Computed values

crystal; symmetry; case; theory; remark; result
TiRhPtZn; I-4m2; (100) surface, 6.0 Å film; DFT (PBEsol); -; electron work function 4.60 eV
(11-20) CuSrAs surface; P-6m2; t_film = 8.3 Å; DFT (PBEsol); -; calculated direct gap Eg,dir 0.324 eV
Al5InN6; P3m1; substitutional carbon impurity at the nitrogen site (site 2 of 6), x_C = 16.7%; DFT (PBEsol); -; "lattice parameter along the a axis 3.177 Å; unit-cell edge length c 15.84 Å; mean distance between the dopant and its 4 nearest neighbours 2.001 Å; relative change in volume per atom 2.588 %"
Ca2SrTe3; Immm; -; vdW-DF3-opt2; -; calculated direct gap Eg,dir 2.255 eV
Al2NiNb; P4/mmm; -; r2SCAN+rVV10; -; volume per atom 14.1 Å3/atom
Mn3Rb2Se4; Ibam; neutral native rubidium interstitial, relative to the pure elements, supercell of 36 atoms; hybrid DFT (HSE06); "not the ground state; doubtful: it includes the strain energy of another functional's geometry"; defect formation enthalpy ΔHf 1.90 eV
Y6In2NO; Fm-3m; neutral In vacancy, 40-atom cell, from the pure elements; DFT-LDA; doubtful: it includes the strain energy of another functional's geometry; defect formation enthalpy ΔHf 4.18 eV
(001) TaHf4N4 surface; I4/m; t_film = 4.5 Å; hybrid DFT (HSE06); -; density of states within about 0.2 eV of the Fermi energy 0.383 states/eV per atom
Al4PtIr3; P4/mmm; neutral platinum vacancy, cell size N_atoms = 32; DFT (r2SCAN); -; "average nearest-neighbor outward relaxation at the defect site -0.033 Å; largest host-atom relaxation distance 0.058 Å"
zinc telluride; P6_422; substitutional rhodium impurity at the zinc site, 1 out of 12; DFT (r2SCAN); -; "net magnetic moment of the simulation cell (spin only) 1 μ_B; highest spin magnetic moment among all atomic sites 0.665 μ_B"
(010) Rb2Si2Se5 surface; C2/c; t_film = 8.0 Å; DFT (PBEsol); -; surface energy γ 0.09 J/m^2
Al16Ir7Ti6; Fm-3m; substitutional iron impurity at the iridium site (site 2 of 2), 1 out of 7; DFT (PBEsol); -; "density of states within about 0.4 eV of the Fermi energy 0.631 states/eV per atom; spin polarization near EF -6.24 %; net magnetic moment of the simulation cell (spin only) 0.835 μ_B; highest spin magnetic moment among all atomic sites 0.619 μ_B"